First-principles data

Q: What does PBE give for the (100) surface of MnP-type NiSi (space group Pnma) (10.4 Å film)?
A: The γ$_{surf}$ is 2.1 J/m².

Q: What does r2SCAN give for a (10$\bar{1}$1) slab of PdNi (space group R$\bar{3}$m) (thickness t = 7.0 Å) (remark: doubtful: it includes the strain energy of another functional's geometry)?
A: The γ$_{surf}$ is 1.7 J/m².

Q: What does PBEsol give for a (0 0 1) slab of rutile NiF$_{2}$ (space group P4$_{2}$/mnm) (thickness t = 7.7 Å) (remark: doubtful)?
A: The γ$_{surf}$ is 0.9 J/m².

Task: estimate the PET-OMat-S (machine-learned potential) result for a (0001) slab of alpha-Zr (thickness t = 7.8 Å).
Answer: γ$_{surf}$ 1.9 J/m²
As measured, Zr (α (hcp), P63/mmc) has a mean surface energy of 1.9 J/m².

Q: What does PBE give for the (110) surface of zinc-blende CdS (space group F-43m) (6.2 Å film)?
A: The γ$_{surf}$ is 0.4 J/m².

Q: What does r2SCAN+rVV10 give for a (10$\bar{1}$0) slab of LaNiZn (space group P$\bar{6}$2m) (thickness t = 18.5 Å) (remark: doubtful: it includes the strain energy of another functional's geometry)?
A: The γ$_{surf}$ is 1.4 J/m².

Q: What does PBEsol give for a (10$\bar{1}$0) slab of 2H-ZnSe (thickness t = 10.3 Å)?
A: The γ$_{surf}$ is 0.4 J/m².
Experimentally, ZnSe (F-43m) has a surface energy of 0.6 J/m² ((110) face, fracture energy, fracture experiments).

Q: What does PET-OMAD-S (machine-learned potential) give for a (11$\bar{2}$0) slab of ferroelectric LiNbO$_{3}$ (space group R3c) (thickness t = 7.6 Å)?
A: The γ$_{surf}$ is 1.2 J/m².

Q: What does r2SCAN give for a (1 1 1) slab of YTh$_{3}$ (space group Pm$\bar{3}$m) (thickness t = 5.7 Å)?
A: The γ$_{surf}$ is 1.0 J/m².

Q: What does LDA give for a (11$\bar{2}$0) slab of Tl$_{2}$ClBr (space group R$\bar{3}$m) (thickness t = 9.1 Å) (remark: doubtful: it includes the strain energy of another functional's geometry)?
A: The γ$_{surf}$ is 0.2 J/m².

Q: What does PBEsol give for a (1 0 0) slab of V$_{3}$B$_{4}$ (space group Immm) (thickness t = 4.4 Å)?
A: The γ$_{surf}$ is 4.2 J/m².

Task: estimate the MACE-MPA-0 (machine-learned potential) result for the (11-20) surface of Al2O3 (space group R3m) (7.5 Å film).
Answer: γ$_{surf}$ 1.4 J/m²
In the lab, Al2O3 (phase not stated) shows a mean surface energy of 0.905 J/m² (polycrystal).